First-principles data

r2SCAN+U gives CaCo2O2(PO4)2 (Fddd) a number of electrons in occupied 3d states per Co atom of 6.9, a cobalt 3d band centre (filled states only, Fermi level at zero) of -3.90 eV, a number of electrons in occupied 3p states per P atom of 1.0, a phosphorus 3p band centre (filled states only, Fermi level at zero) of -5.19 eV, a number of electrons in occupied 2p states per O atom of 5.0 and an oxygen 2p band centre (filled states only, Fermi level at zero) of -3.05 eV.
DFT-r2SCAN predicts that Sc5PdAg4 (P4/mmm) has a number of electrons in occupied 3d states per Sc atom of 1.8, a scandium 3d band centre (filled states only, Fermi level at zero) of -1.87 eV, a number of electrons in occupied 4d states per Pd atom of 9.3, a palladium 4d band centre (filled states only, Fermi level at zero) of -3.63 eV, a number of electrons in occupied 4d states per Ag atom of 9.7 and a silver 4d band centre (filled states only, Fermi level at zero) of -5.38 eV.
r2SCAN+rVV10 predicts that Ba6AuSe2I3 (C2/m) has a number of electrons in occupied 5p states per I atom of 5.7 and an iodine 5p band centre (filled states only, Fermi level at zero) of -5.45 eV.
DFT-r2SCAN gives Cd2P3Cl (C2/c) a number of electrons in occupied 4d states per Cd atom of 10, a DOS-weighted average of E − E_VBM over occupied Cd 4d states of -8.47 eV, a number of electrons in occupied 3p states per P atom of 3.8, a number of electrons in occupied 3p states per Cl atom of 5.7 and a DOS-weighted average of E − E_VBM over occupied Cl 3p states of -3.11 eV.
DFT-r2SCAN predicts that Cu2ZnO4 (P3m1) has a number of electrons in occupied 3d states per Cu atom of 8.9, a copper 3d band centre (filled states only, Fermi level at zero) of -3.42 eV, a number of electrons in occupied 3d states per Zn atom of 9.9, a zinc 3d band centre (filled states only, Fermi level at zero) of -4.87 eV, a number of electrons in occupied 2p states per O atom of 5.1 and an oxygen 2p band centre (filled states only, Fermi level at zero) of -3.36 eV.
DFT-r2SCAN predicts that BaCu4As2 (Cmmm) has a number of electrons in occupied 5p states per Ba atom of 6.0, a barium 5p band centre (filled states only, Fermi level at zero) of -13.88 eV, a number of electrons in occupied 3d states per Cu atom of 9.8, a copper 3d band centre (filled states only, Fermi level at zero) of -3.06 eV, a number of electrons in occupied 4s states per As atom of 1.7 and an arsenic 4s band centre (filled states only, Fermi level at zero) of -11.17 eV.
DFT-r2SCAN gives Hf6ZnGa2 (P-62m) a number of electrons in occupied 4p states per Ga atom of 2.5 and a gallium 4p band centre (filled states only, Fermi level at zero) of -2.38 eV.
DFT-r2SCAN predicts that V2NiGe (P4/mmm) has a number of electrons in occupied 3d states per V atom of 4.0, a vanadium 3d band centre (filled states only, Fermi level at zero) of -1.85 eV, a number of electrons in occupied 3d states per Ni atom of 8.8, a nickel 3d band centre (filled states only, Fermi level at zero) of -2.10 eV, a number of electrons in occupied 4s states per Ge atom of 1.4 and a germanium 4s band centre (filled states only, Fermi level at zero) of -9.77 eV.
DFT-r2SCAN predicts that Sr3Ca2Pt2 (C2/m) has a number of electrons in occupied 5d states per Pt atom of 9.6 and a platinum 5d band centre (filled states only, Fermi level at zero) of -2.95 eV.
DFT-r2SCAN gives ScHfPt2 (Cmcm) a number of electrons in occupied 3d states per Sc atom of 1.8, a scandium 3d band centre (filled states only, Fermi level at zero) of -3.18 eV, a number of electrons in occupied 5d states per Hf atom of 2.9, a hafnium 5d band centre (filled states only, Fermi level at zero) of -3.18 eV, a number of electrons in occupied 5d states per Pt atom of 8.9 and a platinum 5d band centre (filled states only, Fermi level at zero) of -4.20 eV.
DFT-r2SCAN gives AgReCl6 (R-3) a number of electrons in occupied 4d states per Ag atom of 9.8, a silver 4d band centre (filled states only, Fermi level at zero) of -2.58 eV, a number of electrons in occupied 5d states per Re atom of 4.9, a rhenium 5d band centre (filled states only, Fermi level at zero) of -3.77 eV, a number of electrons in occupied 3p states per Cl atom of 5.3 and a chlorine 3p band centre (filled states only, Fermi level at zero) of -3.09 eV.
DFT-r2SCAN predicts that Y4GaSb (C2/c) has a number of electrons in occupied 4d states per Y atom of 2.0, an yttrium 4d band centre (filled states only, Fermi level at zero) of -1.57 eV, a number of electrons in occupied 4s states per Ga atom of 1.1, a gallium 4s band centre (filled states only, Fermi level at zero) of -6.29 eV, a number of electrons in occupied 4p states per Ga atom of 2.5 and a gallium 4p band centre (filled states only, Fermi level at zero) of -1.73 eV.
DFT-r2SCAN gives tetragonal tungsten bronze K2YNb5O15 a number of electrons in occupied 2p states per O atom of 4.9 and a DOS-weighted average of E − E_VBM over occupied O 2p states of -2.44 eV.
DFT-r2SCAN predicts that ordered BaPd3Sb0.5P0.5 (R-3m) has a number of electrons in occupied 5p states per Sb atom of 3.8, an antimony 5p band centre (filled states only, Fermi level at zero) of -3.37 eV, a number of electrons in occupied 3p states per P atom of 3.7 and a phosphorus 3p band centre (filled states only, Fermi level at zero) of -4.44 eV.
r2SCAN+rVV10 predicts that RbLiGaI3 (P21/m) has a number of electrons in occupied 4p states per Rb atom of 6.0, a DOS-weighted average of E − E_VBM over occupied Rb 4p states of -10.71 eV, a number of electrons in occupied 4s states per Ga atom of 2.0, a DOS-weighted average of E − E_VBM over occupied Ga 4s states of -3.23 eV, a number of electrons in occupied 4p states per Ga atom of 1.1 and a number of electrons in occupied 5p states per I atom of 5.5.
DFT-r2SCAN predicts that HfAgAuZn (F-43m) has a number of electrons in occupied 5d states per Hf atom of 3.6, a hafnium 5d band centre (filled states only, Fermi level at zero) of -2.42 eV, a number of electrons in occupied 4d states per Ag atom of 9.8, a silver 4d band centre (filled states only, Fermi level at zero) of -4.96 eV, a number of electrons in occupied 5d states per Au atom of 9.5 and a gold 5d band centre (filled states only, Fermi level at zero) of -5.27 eV.